- AgIn3P2Te2 (P-4m2): r2SCAN theoretical energy band gap 0.30 eV
- Ba2CaMgCd2P2As2 (Cm): MN12-SX theoretical energy band gap 1.33 eV